Crystal; Symmetry; Case; Method; Remark; Result
zinc-blende GaAs; -; Sn_As, 1 × 10^20 defects per cm^3, each with charge +1 and 2 unpaired electrons, no phonon scattering by free carriers; PBEsol (partly with r2SCAN force constants) + T-matrix and Boltzmann transport; "the same calculation in r2SCAN missed its lab check on dopants that give free carriers; the defect's scattering is probably a little low; leaves out scattering by the defect's spin or reorientation; rough, as its electronic state depends on the k-points"; "lattice thermal conductivity reduction at 300 K 40 %; added lattice thermal resistivity Δ(1/κ_L) at 300 K 19 m K/kW"
zinc-blende SiGe; F-43m; Hg on Si's site, an ordered alloy, charge +1, spin 3/2, about Td symmetry, nucleus: Si with 4 Ge at 2.40 Å, 6.8 Å from the atom with the most spin, mean of 12 alike, the lower in isotropic coupling's size of 2 such; r2SCAN on HSE06 geometries; "the ground state is unsure; probably depends on the cell's size; sensitive to the k-mesh; the isotropic part lacks core polarization"; "isotropic hyperfine interaction with the ²⁹Si nucleus 0.11 MHz; ²⁹Si anisotropic hyperfine parameter b (with A∥ = a + 2b) -0.14 MHz"